Computed values

We ran BSE on r2SCAN on α-ThSiO$_4$ and found that its X-ray linear dichroism (XLD) at the oxygen K edge is 0.861 Mb and its BSE core-exciton binding energy of the first O K-edge peak is 1.4 eV.
We ran BSE on r2SCAN on SrBiO$_2$Br [Cmcm] and found that its X-ray linear dichroism (XLD) at the oxygen K edge is 2.82 Mb and its BSE core-exciton binding energy of the first O K-edge peak is 0.7 eV.
We ran BSE on r2SCAN on K$_3$CaHP$_2$O$_8$ [C2/m] and found that its X-ray linear dichroism (XLD) at the oxygen K edge is 2.05 Mb and its BSE core-exciton binding energy of the first O K-edge peak is 0.3 eV.
We ran BSE on r2SCAN on AgTaWO$_6$ [Ima2] and found that its X-ray linear dichroism (XLD) at the oxygen K edge is 1.04 Mb and its BSE core-exciton binding energy of the first O K-edge peak is 1.1 eV.
When Ca$_2$Ge$_3$O$_8$ [C2/m] is calculated with BSE on r2SCAN, the X-ray linear dichroism (XLD) at the oxygen K edge is 2.09 Mb and the BSE core-exciton binding energy of the first O K-edge peak is -0.1 eV.
We ran BSE on r2SCAN on Ag$_2$CrO$_4$ [Pnma] and found that its X-ray linear dichroism (XLD) at the oxygen K edge is 1.876 Mb and its BSE core-exciton binding energy of the first O K-edge peak is 1.5 eV.
We ran BSE on r2SCAN on CaSnO$_3$ [R-3] and found that its X-ray linear dichroism (XLD) at the oxygen K edge is 1.14 Mb and its BSE core-exciton binding energy of the first O K-edge peak is 0.0 eV.
When LuTa3O9 [P21/m] is calculated with BSE on r2SCAN, the X-ray linear dichroism (XLD) at the oxygen K edge is 2.04 Mb and the BSE core-exciton binding energy of the first O K-edge peak is 0.8 eV.
We ran BSE on r2SCAN on NaBiO2 [C2/c] and found that its X-ray linear dichroism (XLD) at the oxygen K edge is 0.83 Mb and its BSE core-exciton binding energy of the first O K-edge peak is -1.3 eV.
We ran BSE on r2SCAN on monoclinic YNbO$_4$ and found that its X-ray linear dichroism (XLD) at the oxygen K edge is 2.23 Mb and its BSE core-exciton binding energy of the first O K-edge peak is 2.0 eV.